First-principles data

La on Hf's site next to interstitial Cu in monoclinic HfO2 in P21/c (charge -1, spin 1/2, about C1 symmetry, nucleus: O with 1 Cu at 1.94 Å, 2 Hf at 2.09 to 2.10 Å and 1 La at 2.42 Å, 1.94 Å from the atom with the most spin) was studied in r2SCAN on HSE06 geometries (remark: this charge is never the stable one; in a test radical the isotropic part was over 25% off the all-electron value), where its ¹⁷O hyperfine coupling (A$_{xx}$ + A$_{yy}$ + A$_{zz}$)/3 equals -33.4 MHz and its ¹⁷O dipolar hyperfine coupling T (A∥ = a$_{iso}$ + 2T) equals -13.7 MHz.

Within r2SCAN+rVV10, the reaction O-InEt2* + H2O → O-InEt(OH)* + C2H6 (co-reactant's ligand exchange; following O-H* + InEt3 → O-InEt2* + C2H6; the grafted In is bonded to one O and one OH of the surface) on hydroxylated α-cristobalite SiO$_{2}$(101) (single silanols, 4.9 OH/nm²) (1.63 nm² supercell) is found to have a final-state In–O bond length (new bond) of 1.99 Å and a final-state H–O bond length (new bond) of 1.00 Å.